Calculated properties

compound & case & functional & remark & result \\
\hline
Hf_Si substitutional defect near the interface of Hf$_{0.5}$Zr$_{0.5}$O$_2$(100) in its orthorhombic phase on amorphous SiO$_2$ & 2.1 Å deep in the a-SiO$_2$ layer measured from interface 2, bonded to 4 O & HSE06 hybrid DFT & one site in one model; a metastable level; includes a wider rearrangement of the stack; involves a charge at which the stack's own anions bond to each other; not converged with the cell's size; its depth differs with its charge; this method missed its lab check; includes rebonding & Franck–Condon level for the +3 → +2 charge change, measured up from the VBM of orthorhombic Hf$_{0.5}$Zr$_{0.5}$O$_2$ 3.05 eV; E$_{relax}$ after vertical transition (+3 → +2) 1.79 eV; mass-weighted distortion ΔQ (+3/+2) 6.1 amu^½ Å \\
O vacancy close to the o-Hf$_{0.5}$Zr$_{0.5}$O$_2$(100)/a-Al$_2$O$_3$ heterointerface & d = 4.6 Å from interface 2 into the orthorhombic Hf$_{0.5}$Zr$_{0.5}$O$_2$ layer, nearest neighbours 1 Hf, 2 Zr & HSE06 hybrid DFT & one site in one model; this method missed its lab check & Franck–Condon level for the +1 → 0 charge change, measured up from the VBM of orthorhombic Hf$_{0.5}$Zr$_{0.5}$O$_2$ 5.03 eV; E$_{relax}$ after vertical transition (+1 → 0) 0.93 eV; Franck–Condon level for the 0 → +1 charge change, measured up from the VBM of orthorhombic Hf$_{0.5}$Zr$_{0.5}$O$_2$ 3.09 eV; E$_{relax}$ after vertical transition (0 → +1) 1.01 eV; mass-weighted distortion ΔQ (+1/0) 3.0 amu^½ Å \\